First-principles data

Si$_{3}$P$_{4}$ [I-42m]
functional: r2SCAN
net magnetic moment μ: 0.0 μB/atom

YSeBr [Pmmn]
functional: r2SCAN
net magnetic moment μ: 0.0 μB/atom

Y$_{5}$Si$_{4}$ (011) [P2$_{1}$/c]
functional: r2SCAN
surface energy per unit area: 1.2 J m-2

ScVGe (001) [I4/mmm]
functional: r2SCAN
remark: on (001), next to Sc
E$_{FS}$(H$_{2}$ dissociation, adjacent fragments, r²SCAN): 0.32 eV